Simulation summary

Q: What does LDA give for the (001) surface of Ba2HfO4 (I4/mmm) (6.7 Å film)?
A: The ionization energy is 3.33 eV.

Task: estimate the HLE16 result for TlCdSbBr6(11-20) surface (P312, trigonal) (10.7 Å film).
Answer: ionization energy 8.35 eV

Task: estimate the PBEsol+U result for the (001) surface of CuBiO3 (P21/c) (12.6 Å film).
Answer: ionization energy 5.57 eV

Task: estimate the optB86b-vdW result for CsIF(101) surface (I4/mmm, tetragonal) (8.5 Å film).
Answer: ionization energy 4.51 eV

Q: What does MS1 give for an antimony substitutional on selenium (site 1 of 6) in a sheet of ordered W0.2Mo0.8S0.8Se1.2 (1 in 12) (remark: doubtful)?
A: The ionization energy is 5.58 eV.

Task: estimate the r2SCAN result for the (100) surface of RbSnCl3 (P21/m) (10.9 Å film).
Answer: ionization energy 6.21 eV

Q: What does MGGAC give for a (110) film of SrCaMgP2 (about 8 Å thick (on the ordered crystal's own axes))?
A: The ionization energy is 3.24 eV.

Task: estimate the MGGAC result for RbCdGeAs2(110) surface (P-1, triclinic) (12.5 Å film).
Answer: ionization energy 3.99 eV